Calculated properties

crystal, symmetry, theory, result
VNbO4, Pmma, r²SCAN, density of states within about 0.4 eV of the Fermi level 0.340 states/eV per atom; spin polarisation near the Fermi level 64.17 %; largest spin moment on one atom 1.248 μB
ordered Ba0.5Sr0.5Co2P4, P4/mmm, r²SCAN, energy of formation -0.68 eV per atom
Pd5Te, C2/m, GGA-PBEsol, volume 15.6 Å³ per atom
Nb4AlC3 MAX phase, -, SOGGA, density of states within about 0.4 eV of the Fermi level 0.312 states/eV per atom